{"formula": "NbPdSbO5", "sg": "No. 6", "xc": "HSE06", "theoretical lowest direct bandgap [eV]": 2.39}